According to DFT-PBEsol, Ga2InN6Sc3 (C2, #5) (remark: doubtful: it includes the strain energy of another functional's geometry) has an energy of mixing from ScInN2 and ScGaN2 in the C2 structure of 12.36 meV/atom.
At the rVV10 level, the MnP-type IrSi(001) surface (Pnma, #62) (film thickness 12.5 Å) shows a calculated band gap of 0.00 eV.
At the DFT-PBEsol level, substitutional copper on the rhodium site in AsMnRh (P-62m, #189) (16.7% Cu substitution) shows a density of states within about 0.4 eV of the Fermi level of 0.554 states/eV per atom, a spin polarisation near the Fermi level of -31.07 %, a net spin moment of the cell of 18.76 μB and a largest spin moment on one atom of 3.225 μB.
According to DFT-PBE, the (11-20) surface of W2Ag (P-3m1) (6.9 Å film) has a density of states within about 0.2 eV of the Fermi level of 0.949 states/eV per atom.
According to vdW-DF-cx, Se6Sn2Ti (P-3m1, #164) has a calculated gap between filled and empty levels of 0.000 eV.
At the DFT (LDA) level, rutile VO2 (P42/mnm) (remark: doubtful) shows a density of states within about 0.2 eV of the Fermi level of 0.804 states/eV per atom.
At the DFT-PBEsol level, a neutral iron-on-copper antisite (10-fold site) in CuFeSe2 (P-42m, #111) (32-atom cell, μ_i = μ_i(pure element)) shows a defect formation energy of -0.22 eV.
According to DFT (LDA), a neutral cadmium vacancy in Cd2FN (R-3m, #166) (28-atom host supercell) (remark: doubtful) has a density of states within about 0.4 eV of the Fermi level of 0.243 states/eV per atom.
According to DFT-r2SCAN, CHfOZr (R3m, #160) has a density of states within about 0.2 eV of the Fermi level of 0.264 states/eV per atom and a mean Fermi velocity of 7.065 10⁵ m/s.
At the DFT-PBEsol level, Ir2Ti3W3 (Pmm2, #25) shows a density of states within about 0.4 eV of the Fermi level of 0.720 states/eV per atom.
According to DFT-PBE, a neutral carbon vacancy (site 2 of 3) in ordered Si1.5Ge0.5C (C2, #5) (36-atom cell, μ_i = μ_i(pure element)) has a defect formation energy of -1.46 eV.
According to DFT-PBE, the (11-20) surface of Li4AgCuSb2 (R3m) (9.2 Å film) has a calculated smallest direct gap of 0.273 eV.
At the DFT (LDA) level, ordered Sn0.5Ge0.5O2 (Cmmm, #65) shows a calculated band gap of 0.87 eV.
At the DFT-PBE level, a sheet of BiAs2Sb3Se4Te5 (remark: doubtful: it includes the strain energy of another functional's geometry) shows an energy of mixing from Bi3Sb3Se4Te5 and As3Sb3Se4Te5 as such sheets of 5.698 meV/atom.
According to DFT-PBE, CoMo2Ni (Pmmm, #47) has a density of states within about 0.2 eV of the Fermi level of 0.849 states/eV per atom and a mean Fermi velocity of 3.437 10⁵ m/s.
At the PBE+D3(BJ) level, the rhombohedral Al4C3(11-20) surface (film thickness 8.4 Å) (remark: doubtful: it includes the strain energy of another functional's geometry) shows a surface energy of 2.35 J/m2.
At the DFT-PBEsol level, the Ag2GaSn(11-20) surface (P-6m2, #187) (film thickness 4.8 Å) (remark: doubtful: it includes the strain energy of another functional's geometry) shows a surface energy of 0.77 J/m2.
At the DFT-r2SCAN level, a neutral rhodium vacancy in MoRh (R-3m, #166) (biaxial ε_∥ = -1% in (0001) ({111} in cubic indices), 32 atoms/cell, Mo-rich chemical potentials) shows a defect formation energy of 2.89 eV.
At the DFT-PBEsol level, the BInPSb(11-20) surface (P3m1, #156) (film thickness 5.8 Å) shows a surface energy of 0.59 J/m2.
According to Stillinger-Weber (force field), ordered Hg0.5Zn0.5Se (R3m, #160) has a volume of 25.3 Å³/atom.
According to DFT-PBEsol, the ordered Hf0.5Zr0.5O2(001) surface (P2_1/c, #14) (film thickness 10.7 Å) has an ionization energy of 6.58 eV.
According to optB88-vdW, substitutional titanium on the tantalum site in 1T-Se2Ta ((0001)-oriented, in-plane biaxial strain of -3%, 1 of 9 sites doped) (remark: doubtful: it includes the strain energy of another functional's geometry) has a substitution energy of -1.27 eV.
At the DFT-PBEsol level, the GeSiSn(11-20) surface (P3m1, #156) (6.2 Å layer with hydrogen surface passivation) shows a distance between the film's outermost nuclei other than H of 4.283 Å and a shortest distance between two atoms other than H of 2.391 Å.
At the DFT-PBEsol level, Pb2FeTaO6 (P4/mmm) (remark: not the ground state) shows a volume of 12.5 Å³/atom.